Li2Au3H6 (C2/m)
functional: optB88-vdW
D(E) averaged from about 0.4 eV below to about 0.4 eV above E_F: 0.094 states/eV per atom

Zr3Nb2WN6 (Cmmm)
functional: PBEsol
D(E) averaged from about 0.4 eV below to about 0.4 eV above E_F: 0.453 states/eV per atom

tetragonal Hf3WO8 (P-4m2, #115)
functional: r2SCAN
D(E) averaged from about 0.4 eV below to about 0.4 eV above E_F: 0.307 states/eV per atom

tetragonal WGeSi (P4mm, #99)
functional: LDA
D(E) averaged from about 0.4 eV below to about 0.4 eV above E_F: 0.190 states/eV per atom

hexagonal W3AlC2 (P63/mmc, #194), [11-20], [0001] shear strain component = +2.25%
functional: LDA
D(E) averaged from about 0.4 eV below to about 0.4 eV above E_F: 0.648 states/eV per atom

Ti3Mo3Al2C4 (P-3m1)
functional: TPSS
remark: doubtful: the average over energy may be far from the value at the Fermi level itself, and can even change the other way
D(E) averaged from about 0.4 eV below to about 0.4 eV above E_F: 0.449 states/eV per atom

monoclinic Ti2TaVGe2Si6 (C2, #5), -3% [010] uniaxial strain
functional: PBEsol
D(E) averaged from about 0.4 eV below to about 0.4 eV above E_F: 0.320 states/eV per atom
elastic strain energy: 13.62 meV per atom
uniaxial normal stress (compression negative): -10.68 GPa

tetragonal Ba2LuAg3O6 (P4/mmm, #123)
functional: r2SCAN
remark: doubtful
D(E) averaged from about 0.4 eV below to about 0.4 eV above E_F: 0.111 states/eV per atom

orthorhombic iron monophosphide (FeP) (Pnma, #62), using the FeAs cell parameters
functional: PBEsol
remark: doubtful: the average over energy may be far from the value at the Fermi level itself, and can even change the other way
D(E) averaged from about 0.4 eV below to about 0.4 eV above E_F: 0.580 states/eV per atom

V2WMoTe8 (Pmm2), +1.5% biaxial strain in the (010) plane
functional: TPSS
remark: doubtful
D(E) averaged from about 0.4 eV below to about 0.4 eV above E_F: 0.526 states/eV per atom

hexagonal TaMn2 (P63/mmc, #194)
functional: PBE
D(E) averaged from about 0.4 eV below to about 0.4 eV above E_F: 1.411 states/eV per atom

V2GaO4 (Fd-3m), +2% biaxial strain in the (110) plane, other dimensions held
functional: LDA
D(E) averaged from about 0.4 eV below to about 0.4 eV above E_F: 0.710 states/eV per atom
elastic strain energy: 12.12 meV per atom
average of the two in-plane principal stresses (tension taken as positive): 9.956 GPa

monoclinic HfZr3Se8 (C2/m, #12)
functional: LDA
D(E) averaged from about 0.4 eV below to about 0.4 eV above E_F: 0.339 states/eV per atom

Cu2FeSnSe4 (I-42m), +1% biaxial strain in the (001) plane
functional: r2SCAN
D(E) averaged from about 0.4 eV below to about 0.4 eV above E_F: 0.253 states/eV per atom
maximum local spin moment: 3.187 μ_B

tetragonal Mg14CuMnO16 (P4/mmm, #123)
functional: PBE
remark: doubtful
D(E) averaged from about 0.4 eV below to about 0.4 eV above E_F: 0.102 states/eV per atom
electron spin polarization in an energy window around E_F: 43.41 %

orthorhombic Sr2Fe2O5 (Ima2, #46), spin polarization neglected
functional: PBE
D(E) averaged from about 0.4 eV below to about 0.4 eV above E_F: 1.048 states/eV per atom
ΔE relative to the FM-initialized calculation: 1050 meV per Fe atom

orthorhombic HfMoCo2Si2 (Pmc21, #26), -0.75% equibiaxial strain in (001)
functional: WC
D(E) averaged from about 0.4 eV below to about 0.4 eV above E_F: 0.573 states/eV per atom

SnSi2 (P3m1), on the lattice of GeSi2
functional: r2SCAN
D(E) averaged from about 0.4 eV below to about 0.4 eV above E_F: 0.081 states/eV per atom

monoclinic Ta5NbV2C8 (P2/m, #10), +1.5% [100] uniaxial strain, lateral dimensions fixed
functional: PBE
D(E) averaged from about 0.4 eV below to about 0.4 eV above E_F: 0.402 states/eV per atom
elastic strain energy: 4.287 meV per atom
uniaxial normal stress (compression negative): 8.534 GPa

cubic WCo2Al (Fm-3m, #225), spin polarization neglected
functional: PBEsol
remark: doubtful
D(E) averaged from about 0.4 eV below to about 0.4 eV above E_F: 1.302 states/eV per atom

hexagonal WMo2ReS8 (P-6m2, #187), +2.4% equibiaxial strain in (0001)
functional: LDA
D(E) averaged from about 0.4 eV below to about 0.4 eV above E_F: 0.261 states/eV per atom

tetragonal MnRu2Al (I4/mmm, #139), -3% equibiaxial strain in (001)
functional: PBEsol
D(E) averaged from about 0.4 eV below to about 0.4 eV above E_F: 0.486 states/eV per atom
maximum local spin moment: 2.352 μ_B
elastic strain energy: 31.38 meV per atom
average of the two in-plane principal stresses (tension taken as positive): -12.88 GPa

trigonal TiW2MoS8 (P3m1, #156), +3% [11-20] uniaxial strain
functional: PBE+D3(BJ)
D(E) averaged from about 0.4 eV below to about 0.4 eV above E_F: 0.137 states/eV per atom
elastic strain energy: 8.948 meV per atom
uniaxial normal stress (compression negative): 5.443 GPa

orthorhombic BiPd (Cmc21, #36), +1% equibiaxial strain in (001)
functional: r2SCAN
D(E) averaged from about 0.4 eV below to about 0.4 eV above E_F: 0.451 states/eV per atom